DFT results

According to transition-state theory on optB88-vdW//r2SCAN+rVV10 (no better than guessing on published processes), the initial uptake of RuO4 after the inhibitor CF3COOH (100 Pa; a layer with a one-molecule gap in each cell wherever it stays) on bare Cu(111) against SiOCH (modelled by methylated amorphous SiO2 with 2.8 Si-CH3 and 1.4 OH per nm²) (precursor at 10 Pa) (remark: r2SCAN+rVV10 missed its lab check on sticking probabilities; first steps on ideal surfaces, not a film's selectivity; one patch of a glass that a learned potential made; the slab may have a lower form; this approach missed its lab check on selectivity; uptake on Cu(111) is rough; uptake on SiOCH may be too low) has a log10 of the ratio of the uptake rate on Cu(111) to that on SiOCH at 150 °C of 12.0, a log10 of the ratio of the uptake rate on Cu(111) to that on SiOCH at 250 °C of 10.5 and a log10 of the ratio of the uptake rate on Cu(111) to that on SiOCH at 350 °C of 9.5.